Calculated properties

Within optB86b-vdW, a bilayer of WSSe (S-W-Se from the bottom) on MoSSe (S-Mo-Se from the bottom) sliding from AbA BcB to AbA CaC stacking (sites lettered from the bottom, anions in capitals, strained to a common lattice) (remark: not checked against measurements) is found to have an in-plane lattice parameter a of 3.229 Å, a change in electrostatic potential difference across the slab (vacuum above minus vacuum below) of 111.3 mV and a switchable P_2D (half the absolute change in vertical dipole per area) of 0.493 pC/m.

Within rev-vdW-DF2, a stack of MoSe2, WSe2 and MoSe2 (bottom to top) in AbA BcB CbC stacking (sites lettered from the bottom, anions in capitals, strained to a common lattice) (remark: not checked against measurements) is found to have an in-plane lattice parameter a of 3.296 Å, an interlayer adhesion energy per interface of 22.67 meV/Å^2, an out-of-plane potential difference (top minus bottom, in vacuum) of -52.9 mV and a 2D polarization P_z (+z upward, normal to the layers) of -0.468 pC/m.

Within r²SCAN+rVV10, a bilayer of MoSSe (S-Mo-Se from the bottom) on WSe2 sliding from AbA BcB to AbA CaC stacking (stacking order: bottom → top, anions: uppercase, in-plane lattices: strained to match) (remark: not checked against measurements) is found to have an in-plane lattice parameter a of 3.269 Å, an isotropic in-plane strain imposed on the WSe2 layer of -1.04 %, a biaxial strain of the MoSSe (S-Mo-Se from the bottom) layer of 1.03 %, a magnitude of the electrostatic potential step across a lone MoSSe layer on this lattice of 0.732 V, a change in electrostatic potential difference across the slab (vacuum above minus vacuum below) of 114.7 mV and a switchable P_2D (half the absolute change in vertical dipole per area) of 0.508 pC/m.

a 4-layer stack of MoSe2 in AbA BcB CbC BaB stacking (sites lettered from the bottom, anions in capitals) was studied in optB86b-vdW (remark: not checked against measurements), where its a (fixed at the monolayer value) equals 3.291 Å, its interlayer adhesion energy per interface equals 25.10 meV/Å^2, its out-of-plane potential difference (top minus bottom, in vacuum) equals -105.0 mV and its 2D polarization P_z (+z upward, normal to the layers) equals -0.930 pC/m.